rev-vdW-DF2 gives Zr(CH3O)(MeCp) adsorbed on Si-terminated ZrSi2(021) (axes c < a < b) a shortest bond from adsorbate Zr to surface Si of 2.61 Å, a shortest bond from adsorbate Zr to surface Zr of 3.23 Å, a shortest bond from adsorbate O to surface Zr of 2.25 Å, a longest Zr-C bond length within the adsorbate of 2.56 Å, a longest C-C bond length within the adsorbate of 1.50 Å and a Zr-O bond length within the adsorbate of 2.10 Å.